DFT results

- bcc Nb, neutral H at an interstitial site (H_i), vs. pure elements, 32 atoms/cell: rSCAN (remark: doubtful: it includes the strain energy of another functional's geometry) defect formation enthalpy ΔH_f -0.57 eV
- Pb3ZrTi2O9 [P4mm], neutral O vacancy (site 6 of 6), 30-atom cell, from the pure elements: MACE-MPA-0 (machine-learned potential) defect formation enthalpy ΔH_f 5.29 eV
- 6H-SiC [P63mc], neutral Si-on-C antisite (site 1 of 3), 48-atom cell, C-rich: GGA-PBEsol defect formation enthalpy ΔH_f 5.13 eV
- InAlO3 [P1], neutral In-on-Al antisite (6-fold site), 30-atom cell, from the pure elements: GGA-PBE defect formation enthalpy ΔH_f 3.49 eV
- chalcopyrite MgSiN2, neutral Si vacancy defect (Vac_Si), vs. pure elements, 32 atoms/cell: GGA-PBEsol defect formation enthalpy ΔH_f 11.84 eV
- HfCoNiSi2 [I-4m2], neutral Ni-on-Co antisite (Ni_Co), vs. pure elements, 25 atoms/cell: GGA-PBE defect formation enthalpy ΔH_f -0.08 eV
- HfAsI [P3m1], neutral As vacancy, under -1% of biaxial strain in the (0001) plane (on the ordered crystal's own axes), 27-atom cell, from the pure elements: PBE+D3(BJ) (remark: doubtful) defect formation enthalpy ΔH_f 3.14 eV
- Sc2InN3 [C2/m], neutral In vacancy defect (Vac_In), vs. pure elements, 24 atoms/cell: MACE-MPA-0 (machine-learned potential) defect formation enthalpy ΔH_f 2.72 eV
- CrMoCN [P-6m2], neutral C-on-N antisite (C_N), vs. pure elements, 32 atoms/cell: GGA-PBEsol defect formation enthalpy ΔH_f 1.03 eV
- HfTi7Si8 [Pm], neutral Ti vacancy defect (Vac_Ti) (site 1 of 7), vs. pure elements, 32 atoms/cell: PW91 (remark: doubtful: it includes the strain energy of another functional's geometry) defect formation enthalpy ΔH_f 3.21 eV
- SnSiO4 [P-42_1m], neutral O vacancy defect (Vac_O) (4-fold site), vs. pure elements, 24 atoms/cell: GGA-PBE (remark: doubtful: it includes the strain energy of another functional's geometry) defect formation enthalpy ΔH_f 3.25 eV
- MgZnO2 [P3m1], neutral Mg-on-Zn antisite (Mg_Zn), vs. pure elements, 36 atoms/cell: PET-OMat-S (machine-learned potential) defect formation enthalpy ΔH_f -2.37 eV
- Li3Sb [Pm-3m], neutral Li vacancy defect (Vac_Li) (site 1 of 2), in the lithium-rich limit, using a cell of 32 atoms: r²SCAN defect formation enthalpy ΔH_f 1.17 eV
- GaAl6P7 [Cm], neutral P vacancy defect (Vac_P) (site 6 of 7), vs. pure elements, 42 atoms/cell: LAK (remark: doubtful: it includes the strain energy of another functional's geometry) defect formation enthalpy ΔH_f 4.68 eV
- Nb2SSe3 [P-6m2], neutral H at an interstitial site (H_i), vs. pure elements, 36 atoms/cell: r²SCAN (remark: doubtful: it includes the strain energy of another functional's geometry) defect formation enthalpy ΔH_f -0.68 eV
- RuAl2 [I4/mmm], neutral Al vacancy defect (Vac_Al), in the aluminum-rich limit, using a cell of 27 atoms: r²SCAN defect formation enthalpy ΔH_f 2.90 eV
- Cs2NaAsO4 [P21/m], neutral As vacancy, 32-atom cell, from the pure elements: PET-OMat-S (machine-learned potential) defect formation enthalpy ΔH_f 11.96 eV
- MoSeTe [P-6m2], neutral Se-on-Mo antisite (Se_Mo) (next to 6 Te), vs. pure elements, 24 atoms/cell: DFT-LDA (remark: doubtful: it includes the strain energy of another functional's geometry) defect formation enthalpy ΔH_f 2.69 eV
- Ta6InSn [Pm-3], neutral Sn vacancy defect (Vac_Sn), vs. pure elements, 32 atoms/cell: GGA-PBE defect formation enthalpy ΔH_f 4.00 eV
- InN [F-43m], neutral N vacancy defect (Vac_N), in the indium-rich limit, using a cell of 32 atoms: GGA-PBEsol defect formation enthalpy ΔH_f 1.41 eV
- diamond cubic Si [Fd-3m], neutral native Si interstitial (Si_i), vs. pure elements, 32 atoms/cell: SCC-DFTB (tight binding) defect formation enthalpy ΔH_f 6.74 eV
- Ge3Si11 [Cm], neutral Ge vacancy defect (Vac_Ge) (site 2 of 3), in the germanium-rich limit, using a cell of 56 atoms: GGA-PBEsol defect formation enthalpy ΔH_f 3.23 eV
- cubic TiH2, neutral H vacancy defect (Vac_H), in the titanium-rich limit, using a cell of 48 atoms: SevenNet-l3i5 (machine-learned potential) defect formation enthalpy ΔH_f -0.03 eV
- Li2Pd4ZnSn [R-3m], neutral Sn-on-Zn antisite (Sn_Zn), vs. pure elements, 32 atoms/cell: GGA-PBEsol defect formation enthalpy ΔH_f -0.44 eV
- Si2CGe [Cm], neutral Ge vacancy defect (Vac_Ge) (site 2 of 3), vs. pure elements, 24 atoms/cell: optB88-vdW (remark: doubtful: it includes the strain energy of another functional's geometry) defect formation enthalpy ΔH_f -0.12 eV
- Cs3NbO8 [I-42m], neutral Cs vacancy defect (Vac_Cs) (8-fold site), vs. pure elements, 48 atoms/cell: r²SCAN defect formation enthalpy ΔH_f 4.22 eV
- Y2ScInN4 [R3m], neutral In-on-Y antisite (site 1 of 2), 32-atom cell, from the pure elements: AM05 (remark: doubtful: it includes the strain energy of another functional's geometry) defect formation enthalpy ΔH_f 4.13 eV
- Mg3FeF8 [Cmmm], neutral F vacancy defect (Vac_F) (site 2 of 3), vs. pure elements, 24 atoms/cell: GGA-PBEsol defect formation enthalpy ΔH_f 6.50 eV
- Ti2S3Se [P3m1], neutral Se vacancy defect (Vac_Se), vs. pure elements, 24 atoms/cell: PBE+D3(BJ) defect formation enthalpy ΔH_f 2.69 eV
- CdZnTe2 [R3m], neutral Zn vacancy, 28-atom cell, from the pure elements: GGA-PBE defect formation enthalpy ΔH_f 2.36 eV
- ScGa2Al3N6 [C2/m], neutral Ga vacancy defect (Vac_Ga), vs. pure elements, 36 atoms/cell: GGA-PBE defect formation enthalpy ΔH_f 4.42 eV
- BiSb3SeTe5 [Cm], neutral Se-on-Te antisite (Se_Te) (site 2 of 5), vs. pure elements, 30 atoms/cell: PET-MAD-S 1.6+D3(BJ) (machine-learned potential) defect formation enthalpy ΔH_f -0.11 eV